Computed values

At the scalar-relativistic r2SCAN level, a single gas-phase pair of neutral Bi atoms (different orbitals for different spins, lowest state found) shows a 2M_S at R = 1.2 Å of 0.00, a 2M_S at R = 1.3 Å of 0.00, a 2M_S at R = 1.4 Å of 0.00, a 2M_S at R = 1.5 Å of 0.00, a 2M_S at R = 1.6 Å of 0.00 and a 2M_S at R = 1.8 Å of 0.00.

According to r2SCAN on HSE06 geometries, a vacancy next to a substitutional boron atom in carbon (C) (Fd-3m) (charge -1, spin 1, about C3v symmetry, nucleus: C with 4 C at 1.54 to 1.55 Å, 2.45 Å from the atom with the most spin, mean of 6 alike) has a N↑ − N↓ in the atom's Voronoi cell of 0.032 electrons.

At the HSE06 on r2SCAN geometries level, an O atom (bonded to 4 In; 2.72 Å from the defect) at an O vacancy (charge +2; the missing O was bonded to 4 In; nearest metals In at 2.3 Å, In at 2.5 Å, In at 2.5 Å, In at 2.6 Å and In at 3.1 Å) in In$_2$O$_3$ with an amorphous structure (remark: such values missed their lab check; a learned potential made the glass) shows a ¹⁷O quadrupole coupling C_Q (eQV_zz/h) of 2.70 MHz.

At the HSE06 level, a Si dangling bond with mixed back-bonding (two O, one Si) near SiO$_2$-covered Si(111) (1.4 Å into the a-SiO$_2$ from interface 1) (remark: one site in one model) shows a net spin moment of the cell at charge +1 of 0.00 μB, a nearest-neighbour distance of the Si atom (Si–O), q = +1 of 1.587 Å and an IAO charge on the silicon atom (q = +1) of 1.38 e.

According to transition-state theory on rev-vdW-DF2//r2SCAN+rVV10, the reaction Hf(NMe2)4 → C8H23HfN4* + H* (by C-H scission; Hf(NMe2)4 = tetrakis(dimethylamido)hafnium) at a full inhibitor layer of 3-hexyne (bound by hexyne → C6H9* + ½ H2; 3.2 per nm²), less one molecule per cell, on clean (0001) surface of ruthenium (supercell area 1.57 nm², p$_{gas}$ = 10 Pa) (remark: not checked against measurements; assumes that the H is carried off; with estimated vibrations) has a log10 of the net rate per site in s⁻¹ at 150 °C, ignoring competing reactions of -10.7, a log10 of the net rate per site in s⁻¹ at 250 °C, ignoring competing reactions of -10.0 and a log10 of the net rate per site in s⁻¹ at 350 °C, ignoring competing reactions of -9.4.

At the r2SCAN+rVV10 level, a freestanding nanosheet of polar Pmn2_1-phase HfO$_2$ with (110) faces and 3 cation layers (bare slab, Miller indices for a 3.4 × 5.1 × 3.8 Å cell) (remark: not checked against measurements; the k-mesh can miss a band edge) shows an electron affinity measured from the bulk E$_C$ to the mean of the two surface vacuum levels of 2.88 eV.

According to HSE06+rVV10 on r2SCAN+rVV10 geometries, one Pt atom on free-standing monolayer 1H-MoS2 with a vacancy of one Mo and three of its S neighbours (cut from the upper face) (where it lands from above, in a periodic sheet of 77 atoms) has an ε$_{HOMO}$ relative to E$_{vac}$ on the atom's side of -6.09 eV and a lowest unoccupied eigenvalue aligned to the electrostatic vacuum potential on the atom's side of -4.97 eV.

According to r2SCAN ΔSCF on HSE06 geometries, an N atom (bonded to 4 Si at 1.78 to 1.98 Å; 3.0 Å from the defect's centre; 1.8 Å into the amorphous Si3N4 from the interface) at an N vacancy (charge 0; spin moment 1 μB; 3.3 Å into the amorphous Si3N4 from the interface) in a stack of Si$_3$N$_4$/Si(001) (remark: atoms' shifts narrowly missed their lab check; one small model of the interface; the mean of any spin-split line) has a nitrogen 1s binding energy minus its average over the interior of the amorphous Si$_3$N$_4$ lacking the defect of 1.19 eV.

According to r2SCAN+rVV10, tricarbonyl(1,3-cyclohexadiene)ruthenium adsorbed on W(110), with half a layer of O in threefold hollows (2×1) (molecular adsorbate, areal density 0.88 nm⁻²) (remark: a bond of the surface opens) has a shortest bond from adsorbate Ru to surface W of 2.90 Å, a shortest bond from adsorbate C to surface W of 2.10 Å, a shortest bond from adsorbate O to surface W of 2.16 Å, a largest Δd(Ru-C) on adsorption of 0.130 Å, a largest Δd(C-O) on adsorption of 0.125 Å and a largest Δr(C–C) upon adsorption of -0.022 Å.

According to transition-state theory on rev-vdW-DF2//r2SCAN+rVV10, the reaction O-SiH2(NEt2)* + N2O → O-SiH(NEt2)(OH)* + N2 (oxidant's insertion; following O-H* + SiH2(NEt2)2 → O-SiH2(NEt2)* + HNEt2; the grafted Si is bonded to one O of the surface) on SiO$_2$(101) surface (α-cristobalite) bearing 4.9 OH/nm² as single silanols (1.63 nm² supercell) (remark: not checked against measurements) has a log10 of the rate coefficient in s⁻¹ for crossing the barrier out of the adsorbed state at 300 °C of -3.8 and a log10 of the rate coefficient in s⁻¹ for crossing the barrier out of the adsorbed state at 400 °C of -1.4.

According to HSE06, a sodium-on-aluminum substitution in α-aluminium oxide (R-3c) (most stable configuration of each charge state) (remark: not checked against measurements) has a lowest principal value of the elastic dipole tensor for q = -2, E$_F$ = E$_{VBM}$ (positive = expansive) of 3.5 eV, an intermediate principal value of the force dipole tensor (elastic dipole, positive for dilation of the crystal) in the -2 charge state, E$_F$ at the valence band top of 22.9 eV and a highest principal component of the elastic dipole tensor, P$_{max}$ (charge state -2, Fermi level at the valence band maximum, positive for expansion of the host) of 22.9 eV.

According to r2SCAN on r2SCAN+rVV10 geometries, an O atom (bonded to H and O, and to Al of the surface) of intact adsorbed H2O2 on bare AlN(10-10) (coverage 1.08 per nm²) (remark: at best metastable, as a reacted form is lower) has a ground-state QTAIM charge of O of -0.89 e.

At the HSE06 level, inverse perovskite InNSc$_3$ (r2SCAN-optimized geometry) shows an average carrier speed at the Fermi level of 4.23 ×10⁵ m/s.

According to HSE06 + one-dimensional multiphonon theory, Se on Si's site next to Se on Si's site in diamond cubic Si (Fd-3m) (net spin 1 μB at charge +1 and 0 μB at charge 0) (remark: depends on the cell's size; from an extrapolated curve; other routes probably dominate; such values missed their lab check badly, and real capture can be far faster) has an electron-capture cross section of the +1 charge state at 300 K, direct multiphonon process of 8.5e-16 cm², an electron-capture cross section of the +1 charge state at 150 K, direct multiphonon process of 4.8e-16 cm², an electron-capture cross section of the +1 charge state at 450 K, direct multiphonon process of 1.5e-15 cm², a direct multiphonon electron capture coefficient at 300 K for the defect in charge state +1 of 1.8e-08 cm³/s and an activation energy of the electron capture cross-section near 300 K, charge state +1 of 0.03 eV.

At the r2SCAN level, an O atom (neighbours Zn at 1.92 Å (which has 3 O), Ga at 1.92 Å (4 O), Zn at 1.99 Å (4 O); 2.44 Å from the defect) at an O vacancy holding one H (charge +1; as H on metal; the missing O was bonded to 2 Ga and 1 Zn; nearest metals Ga at 1.8 Å, Ga at 2.1 Å, Zn at 2.7 Å, In at 3.6 Å and In at 3.9 Å) in amorphous InGaZnO4 of low density (5.24 g/cm³) (remark: not checked against measurements; a learned potential made the glass; without the cell's charged background, about 0.2 eV higher per unit of positive charge; with the core hole its sign may differ) shows an O 1s BE shift (initial state only) vs. mean O BE of the defect-free film of 0.33 eV and an O 1s BE shift (initial state only, same atom, defective minus pristine) of 0.70 eV.

At the harmonic transition-state theory on rev-vdW-DF2 level, Si$_3$H$_8$* -> SiH$_3$SiH$_2$SiH$_2$* + H* on RhSi(011) with the MnP structure, Si-terminated, in the b < a < c setting (remark: this method missed its lab check on barriers; it probably has a faster way to split; no saddle, as the path falls straight to the products) shows a log10 of the forward rate constant in s⁻¹ at 200 °C of 12.1, a log10 of the forward rate constant in s⁻¹ at 300 °C of 12.3, a log10 of the forward rate constant in s⁻¹ at 400 °C of 12.5, a common logarithm of the rate constant of the back reaction in s⁻¹ per site, at 300 °C and unit coverages of 2.5 and a common logarithm of the reaction probability per molecule striking the surface from the gas at 300 °C of 0.0.

According to harmonic transition-state theory on r2SCAN+rVV10//rev-vdW-DF2, the elementary step BHN(C(CH$_3$)(NCH$_3$))(CH$_3$)* → BN(C(CH$_3$)(NCH$_3$))(CH$_3$)* + H* on the (0001) surface of cobalt (remark: the same calculation in rev-vdW-DF2 missed its lab check on barriers) has a common logarithm of the rate constant of the back reaction in s⁻¹ per site, at 300 °C and unit coverages of 6.3.

At the r2SCAN level, an interstitial hydrogen atom next to a fluorine-on-oxygen substitution in anatase titania (I4$_1$/amd) (charge +2, atom: Ti with 5 O at 1.87 to 1.94 Å and 1 F at 2.22 Å, 2.2 Å from the defect) shows a Ti Bader charge q (ground state) of 2.33 e and a Ti Bader charge variation ΔQ with respect to the perfect lattice of 0.00 e.

At the rev-vdW-DF2 level, the SiHCH2CHCH2* → SiCH2CHCH2* + H* step on the Si-terminated IrSi(011) slab (axes b < a < c) (remark: this method missed its lab check) shows an activation energy (E$_a$) relative to the adsorbed reactant state of 0.44 eV.

At the PW6B95-D3(BJ)//ωB97X-D3(BJ) level, the gas-phase abstraction Ni(tmeda)Cl2 + CH3 → Ni(CH3N(CH2)CH2CH2N(CH3)CH3)Cl2 + CH4 (tmeda: tetramethylethylenediamine) (remark: the same calculation in ωB97M-V missed its lab check on transition metals' reaction enthalpies; spin-contaminated) shows an enthalpy change from reactants to products at 298 K of -104.3 kJ/mol.

At the r2SCAN level, Ca-doped monoclinic ZrO$_2$ (P21/c) with Ca on 3.12% of cation sites and charge-compensating vacancies on 1.56% of O sites (epitaxial constraint: polar phase (001), biaxial strain 0%, orientation of lowest energy for this phase, 1 SQS, Zr$_{31}$CaO$_{63}$) (remark: not checked against measurements) shows an energy above the polar Pca2_1 film of -37.5 meV per formula unit.

At the ωB97M-V//PBE0-D3(BJ) level, gaseous RuHF2 shows a spin multiplicity of the lowest-energy spin state of 4.

According to r2SCAN, an O atom (bonded to 4 In; 3.10 Å from the defect) at an O vacancy (charge +2; the missing O was bonded to 3 In and 1 Ga; nearest metals Ga at 2.1 Å, In at 2.5 Å, In at 2.5 Å, In at 2.7 Å and In at 3.3 Å) in amorphous InGaZnO_x (In/Ga/Zn molar ratio 3/1/1) (remark: not checked against measurements; a learned potential made the glass; without the cell's charged background, about 0.2 eV higher per unit of positive charge; with the core hole its sign may differ) has an O 1s BE shift (initial state only) vs. mean O BE of the defect-free film of -0.08 eV and an O 1s BE shift (initial state only, same atom, defective minus pristine) of -0.04 eV.

At the ωB97M(2) with measured sublimation enthalpies and rev-vdW-DF2's formation energy of the solid level, the reaction of Ni(CO)$_4$(g) with Si$_2$H$_6$(g) to give NiSi$_2$(s), 4 CO(g) and 3 H$_2$(g) (remark: the same calculation in ωB97M-V missed its lab check) shows a 298 K reaction enthalpy of 2.39 eV.